According to DFT-PBEsol, Sb$_2$SnTeSe$_4$ (P1, triclinic) has a length of lattice vector a of 6.402 Å, a b of 6.926 Å, a lattice parameter c of 6.969 Å, a crystal density of 5.114 g/cc and a mean nearest-neighbour distance of 2.608 Å.
At the DFT-r2SCAN level, In$_2$Al$_2$P$_3$Sb (R3m, rhombohedral) shows a length of lattice vector a of 4.115 Å, a lattice parameter c of 40.94 Å, a crystal density of 4.135 g/cc and a mean nearest-neighbour distance of 2.482 Å.
According to DFT-r2SCAN, Mg$_2$ZrSnN$_4$ (P2/m, monoclinic) has a length of lattice vector a of 5.499 Å, a b of 3.191 Å, a lattice parameter c of 5.502 Å, a crystal density of 5.756 g/cc, a mean nearest-neighbour distance of 2.223 Å and a β angle of the conventional unit cell of 109.9 °.
According to DFT-PBEsol, MnPtCo3Ni3 (Amm2) has a length of lattice vector a of 3.587 Å, a b of 7.020 Å, a lattice parameter c of 7.204 Å, a crystal density of 11.04 g/cc, a mean nearest-neighbour distance of 2.481 Å and a shortest Mn–neighbor distance in the first coordination shell of 2.483 Å.
At the DFT-r2SCAN level, NbW$_3$Mo (Fmm2, orthorhombic) (uniaxial [010] strain of +2%) shows a length of lattice vector a of 3.171 Å, a b of 4.599 Å, a lattice parameter c of 22.45 Å, a crystal density of 15.02 g/cc, a mean nearest-neighbour distance of 2.727 Å and a shortest Mo–neighbor distance in the first coordination shell of 2.707 Å.
According to DFT-r2SCAN, Sc$_4$AsSe$_3$ (I4/mmm, tetragonal) has a length of lattice vector a of 5.458 Å, a lattice parameter c of 10.97 Å, a crystal density of 4.995 g/cc and a mean nearest-neighbour distance of 2.691 Å.
At the DFT-PBEsol level, MnPt$_7$Si$_2$ (I4/mmm, tetragonal) (uniaxial [001] strain of -3%) shows a length of lattice vector a of 3.973 Å, a lattice parameter c of 18.87 Å, a crystal density of 16.46 g/cc, a mean nearest-neighbour distance of 2.490 Å, a shortest Mn–neighbor distance in the first coordination shell of 2.752 Å and a d$_{max}$ from Mn to its first coordination shell of 2.809 Å.
At the DFT-r2SCAN level, Ca2LaInS4 (P2/m) (+1.2% biaxial strain in the (001) plane) shows a length of lattice vector a of 7.217 Å, a b of 4.209 Å, a lattice parameter c of 7.208 Å, a crystal density of 3.700 g/cc, a mean nearest-neighbour distance of 2.883 Å and a shortest In–neighbor distance in the first coordination shell of 3.040 Å.